Q: What does r2SCAN give for Zr4Ni3Pt [Pmm2, No. 25]?
A: The unscreened plasma energy of free electrons is 3.50 eV, the least unscreened plasma energy over polarisations is 3.12 eV, the lowest plasmon is 14.74 eV, the sunlight absorbed by an opaque piece is 41 %, the daylight through a 10 nm film is 23 % and the width of hyperbolic range is 0.00 eV.

Task: estimate the r2SCAN result for Zr2Ni6Ge [P-3m1, No. 164].
Answer: unscreened plasma energy of free electrons 3.25 eV, least unscreened plasma energy over polarisations 2.94 eV, lowest plasmon 15.21 eV, plasmonic quality −ε1/ε2 at 633 nm 0.14, sunlight absorbed by an opaque piece 38 % and daylight through a 10 nm film 19 %

Task: estimate the r²SCAN+rVV10 result for Cs2Mo3As3 [P-6m2, No. 187].
Answer: unscreened plasma energy of free electrons 1.49 eV, least unscreened plasma energy over polarisations 0.56 eV, lowest plasmon 9.09 eV, sunlight absorbed by an opaque piece 63 %, daylight through a 10 nm film 27 % and width of hyperbolic range 0.00 eV

Q: What does r2SCAN give for Ag5AuZn6 [Immm, No. 71]?
A: The unscreened plasma energy of free electrons is 8.58 eV, the least unscreened plasma energy over polarisations is 8.29 eV, the plasmonic quality −ε1/ε2 at 633 nm is 2.2, the sunlight absorbed by an opaque piece is 17 %, the daylight through a 10 nm film is 40 % and the width of hyperbolic range is 0.00 eV.

Task: estimate the r2SCAN result for Sc5Rh4Sn [P4/mmm].
Answer: unscreened plasma energy of free electrons 3.91 eV, least unscreened plasma energy over polarisations 3.57 eV, lowest plasmon 11.70 eV, plasmonic quality −ε1/ε2 at 633 nm 0.24, sunlight absorbed by an opaque piece 42 % and daylight through a 10 nm film 34 %

Task: estimate the r2SCAN result for Ni2AgGa2 [P4/mbm].
Answer: unscreened plasma energy of free electrons 4.84 eV, least unscreened plasma energy over polarisations 4.56 eV, lowest plasmon 13.94 eV, sunlight absorbed by an opaque piece 45 %, daylight through a 10 nm film 26 % and width of hyperbolic range 0.00 eV

Q: What does r2SCAN give for Pt2HfGa [P63/mmc, No. 194]?
A: The unscreened plasma energy of free electrons is 4.42 eV, the least unscreened plasma energy over polarisations is 2.59 eV, the lowest plasmon is 14.54 eV, the sunlight absorbed by an opaque piece is 52 %, the daylight through a 10 nm film is 40 % and the width of hyperbolic range is 0.20 eV.

Q: What does r2SCAN give for YbSn3 [Pm-3m]?
A: The unscreened plasma energy of free electrons is 4.98 eV, the lowest plasmon is 13.84 eV, the plasmonic quality −ε1/ε2 at 633 nm is 1.0, the sunlight absorbed by an opaque piece is 20 %, the daylight through a 10 nm film is 15 % and the mean interband ε2 from 800 to 2500 nm is 87.

Q: What does r2SCAN give for PtZn5 [P-62m]?
A: The unscreened plasma energy of free electrons is 7.57 eV, the least unscreened plasma energy over polarisations is 7.08 eV, the lowest plasmon is 14.52 eV, the plasmonic quality −ε1/ε2 at 633 nm is 0.69, the sunlight absorbed by an opaque piece is 29 % and the daylight through a 10 nm film is 27 %.

Q: What does r2SCAN give for Zr2Al3Si2 [C2/m, No. 12]?
A: The unscreened plasma energy of free electrons is 4.38 eV, the least unscreened plasma energy over polarisations is 4.04 eV, the lowest plasmon is 17.41 eV, the sunlight absorbed by an opaque piece is 43 %, the daylight through a 10 nm film is 21 % and the width of hyperbolic range is 0.00 eV.

Task: estimate the r2SCAN result for Zr2MoRu [P4/mmm, No. 123].
Answer: unscreened plasma energy of free electrons 6.51 eV, least unscreened plasma energy over polarisations 6.14 eV, lowest plasmon 11.47 eV, plasmonic quality −ε1/ε2 at 633 nm 0.12, sunlight absorbed by an opaque piece 37 % and daylight through a 10 nm film 23 %

Q: What does r2SCAN give for YSc4Zn5 [P4/mmm, No. 123]?
A: The unscreened plasma energy of free electrons is 4.09 eV, the least unscreened plasma energy over polarisations is 3.32 eV, the lowest plasmon is 13.27 eV, the sunlight absorbed by an opaque piece is 48 %, the daylight through a 10 nm film is 29 % and the width of hyperbolic range is 0.00 eV.

Q: What does r2SCAN give for LaSc2O4 [Cmcm, No. 63]?
A: The unscreened plasma energy of free electrons is 2.86 eV, the least unscreened plasma energy over polarisations is 1.59 eV, the lowest plasmon is 1.95 eV, the interband onset is 0.48 eV, the width of clear window above plasmon is 0.38 eV and the sunlight absorbed by an opaque piece is 64 %.

Q: What does r2SCAN give for Rh4PtIn5 [P4/mmm, No. 123]?
A: The unscreened plasma energy of free electrons is 4.80 eV, the least unscreened plasma energy over polarisations is 4.50 eV, the lowest plasmon is 11.90 eV, the plasmonic quality −ε1/ε2 at 633 nm is 0.09, the sunlight absorbed by an opaque piece is 43 % and the daylight through a 10 nm film is 36 %.

Task: estimate the r2SCAN result for YPdZn [Pnma].
Answer: unscreened plasma energy of free electrons 4.10 eV, least unscreened plasma energy over polarisations 2.69 eV, lowest plasmon 12.60 eV, plasmonic quality −ε1/ε2 at 633 nm 0.49, sunlight absorbed by an opaque piece 38 % and daylight through a 10 nm film 33 %

Q: What does r2SCAN give for Y6As3TeS2 [C2/m, No. 12]?
A: The unscreened plasma energy of free electrons is 4.14 eV, the least unscreened plasma energy over polarisations is 3.64 eV, the lowest plasmon is 1.67 eV, the width of clear window above plasmon is 0.31 eV, the sunlight absorbed by an opaque piece is 53 % and the daylight through a 10 nm film is 72 %.

Task: estimate the r2SCAN result for Mg5Pd2In5 [C2/m, No. 12].
Answer: unscreened plasma energy of free electrons 5.97 eV, least unscreened plasma energy over polarisations 4.66 eV, lowest plasmon 11.79 eV, plasmonic quality −ε1/ε2 at 633 nm 1.1, sunlight absorbed by an opaque piece 22 % and daylight through a 10 nm film 21 %

Q: What does r2SCAN give for TaNb14Ga [P4/mmm]?
A: The unscreened plasma energy of free electrons is 5.57 eV, the lowest plasmon is 11.69 eV, the plasmonic quality −ε1/ε2 at 633 nm is 0.53, the sunlight absorbed by an opaque piece is 31 %, the daylight through a 10 nm film is 23 % and the width of hyperbolic range is 0.00 eV.

Task: estimate the r2SCAN result for Ti4In2BN [P-3m1, No. 164].
Answer: unscreened plasma energy of free electrons 3.18 eV, least unscreened plasma energy over polarisations 2.12 eV, lowest plasmon 13.92 eV, sunlight absorbed by an opaque piece 46 %, daylight through a 10 nm film 24 % and width of hyperbolic range 0.00 eV

Q: What does r2SCAN give for Y2Cu3GaAl4 [P-4m2, No. 115]?
A: The unscreened plasma energy of free electrons is 5.24 eV, the least unscreened plasma energy over polarisations is 4.34 eV, the lowest plasmon is 14.17 eV, the sunlight absorbed by an opaque piece is 40 %, the daylight through a 10 nm film is 26 % and the width of hyperbolic range is 0.00 eV.

Task: estimate the r2SCAN result for ZrNiAuIn [F-43m].
Answer: unscreened plasma energy of free electrons 4.76 eV, lowest plasmon 13.29 eV, sunlight absorbed by an opaque piece 47 %, daylight through a 10 nm film 27 % and mean interband ε2 from 800 to 2500 nm 25

Task: estimate the r2SCAN result for Mg4Pt5Sn6 [R3m, No. 160].
Answer: unscreened plasma energy of free electrons 5.78 eV, least unscreened plasma energy over polarisations 5.03 eV, lowest plasmon 14.64 eV, plasmonic quality −ε1/ε2 at 633 nm 1.4, sunlight absorbed by an opaque piece 29 % and daylight through a 10 nm film 50 %

Task: estimate the r2SCAN result for NaPd2Ge2 [I4/mmm, No. 139].
Answer: unscreened plasma energy of free electrons 5.47 eV, lowest plasmon 15.10 eV, plasmonic quality −ε1/ε2 at 633 nm 0.62, sunlight absorbed by an opaque piece 35 %, daylight through a 10 nm film 40 % and width of hyperbolic range 0.00 eV

Q: What does r2SCAN give for Nb2BAs [P63/mmc, No. 194]?
A: The unscreened plasma energy of free electrons is 3.14 eV, the least unscreened plasma energy over polarisations is 2.66 eV, the lowest plasmon is 20.99 eV, the sunlight absorbed by an opaque piece is 47 %, the daylight through a 10 nm film is 30 % and the width of hyperbolic range is 0.00 eV.